DFT results

Compound & Space group & System & Method & Remark & Result \\
\hline
Hf3Fe2Ni & P4/mmm & neutral Hf vacancy (next to 8 Fe), 24-atom cell & DFT-LDA & - & electronic density of states near the Fermi level (within about 0.4 eV) 0.784 states/eV per atom \\
SrAg9Zn3 & C2/m & neutral Zn vacancy (10-fold site), 26-atom cell & HSE03 & - & electronic density of states near the Fermi level (within about 0.4 eV) 0.298 states/eV per atom \\
Ta₂W₂Se₇Te & Pm & point defect Nb_{Ta} (next to 5 Se and 1 Te), 1 in 4 & PBEsol+DMFT & - & highest long-lived on-site d-electron moment in the paramagnetic (PM) phase 0.194 μB; largest unscreened (instantaneous) d-shell local moment 1.709 μB \\
ScTiGe₄ (010) & Amm2 & 3.7 Å film & HSE06 hybrid DFT & - & work function Φ 4.5 eV \\
Sn₂GeSi & Cm & - & r2SCAN meta-GGA & - & electronic density of states near the Fermi level (within about 0.4 eV) 0.043 states/eV per atom \\
W₄Mo₃ & R3m & - & HSE06 hybrid DFT & doubtful: it includes the strain energy of another functional's geometry & ΔEf 0.0 eV per atom \\
Sr₃Au₂Sn (101) & P4/mmm & 7.2 Å film & SOGGA & - & work function Φ 3.1 eV \\
MnZnFe₄O₈ & F4̄3m & point defect Ni_{Fe}, 1 in 8 & DFT (PBEsol) & doubtful & electronic density of states near the Fermi level (within about 0.4 eV) 0.661 states/eV per atom; spin polarisation near the Fermi level -83.09 %; total spin moment per cell 16 μB; maximum local spin moment 3.588 μB \\
double perovskite Ba₂YMoO₆ & - & point defect Sc_{Y}, 1 in 4 & r2SCAN meta-GGA & - & substitution energy -0.1 eV \\
HfTaVC₂ (112̄0) & R3m & 7.8 Å film & r2SCAN meta-GGA & - & surface energy 3.2 J/m^2 \\
Ca₂SCl₂ & R3̄m & - & HSE06+D3 & - & calculated smallest valence-to-conduction band gap at the same k-point 5.469 eV \\
Cs2AgGaCl6 & Fm-3m & (110) surface, 10.8 Å film & HSE06 hybrid DFT & - & calculated E_gap 3.1 eV \\
SrAu₂Ga (112̄0) & P6₃/mmc & 11.3 Å film & DFT (PBEsol) & - & work function Φ 3.7 eV \\
CoNiZn2 & Fm-3m & - & PBEsol+DMFT & - & highest long-lived on-site d-electron moment in the paramagnetic (PM) phase 0.281 μB; largest unscreened (instantaneous) d-shell local moment 1.344 μB; quasiparticle mass enhancement 1.634 \\
Ga2NAs & Pm & neutral As vacancy (site 3 of 3), 24-atom cell, from the pure elements & r2SCAN+D3(BJ) & - & energy of formation 1.8 eV \\
BaCa₄Te₅ & C2/m & - & r2SCAN meta-GGA & - & ΔEf -1.9 eV per atom \\
Zr₅Pb₃O & P6₃/mcm & point defect v_{Zr}⁰ (17-fold site), 36-atom cell, from the pure elements & WC & doubtful: it includes the strain energy of another functional's geometry & energy of formation 1.5 eV \\
TiNbWRu & Pmmm & point defect Ru_{W}⁰, 32-atom cell & DFT (PBEsol) & - & electronic density of states near the Fermi level (within about 0.4 eV) 0.560 states/eV per atom \\
CuGa₂AsTe₂ & I4̄m2 & - & HSE12s & - & calculated E_gap 1.0 eV \\
ZrAgCu & P6̄m2 & point defect Zr_{Ag}⁰, 36-atom cell & DFT (PBEsol) & - & electronic density of states near the Fermi level (within about 0.4 eV) 0.690 states/eV per atom \\
PbSn4Se5 & C2/m & (100) surface, 6.1 Å film & HSE06 hybrid DFT & doubtful: the cells may differ in a second way, such as a distortion that only some of them made, so their differences needn't come from the stated change & calculated smallest valence-to-conduction band gap at the same k-point 1.138 eV \\
MnGa & R-3m & Re substituting for Mn (site 1 of 3), 1 in 13 & r2SCAN+rVV10 & doubtful & electronic density of states near the Fermi level (within about 0.4 eV) 0.613 states/eV per atom; spin polarisation near the Fermi level -30.80 %; total spin moment per cell 36.74 μB; maximum local spin moment 3.389 μB \\
CaCoF₅ & C2/c & point defect Bi_{Ca}, 1 in 4 & DFT (PBEsol) & not the ground state & total spin moment per cell 15 μB; maximum local spin moment 2.947 μB \\
Lu₂Ge₂O₇ (lutetium digermanate) & C2/m & point defect Cl_{O} (site 3 of 3), 1 in 21 & mTASK & - & total spin moment per cell 1 μB; maximum local spin moment 0.390 μB \\